First-principles data

With HISS, we obtain for amorphous InGaZnO4 with one O atom replaced by N (O site with d(O–Ga) = 1.81 Å, d(O–Zn) = 2.00 Å, d(O–In) = 2.10 Å in the defect-free cell) (remark: a learned potential made the glass; not checked against measurements, and a related check on crystals missed; one site in one model) a (+/−) charge transition level below the CBM of 0.99 eV and a (+/−) charge transition level above the VBM of 2.26 eV.